crystal	space group	theory	m_e* along b [m_0]	electron effective mass along a direction 13° from the reciprocal axis c* [m_0]	electron effective mass m_e* at 13° from a [m_0]
monoclinic Mg3(TeO3)2Cl2	No. 12	r²SCAN+rVV10	0.60	0.97	1.5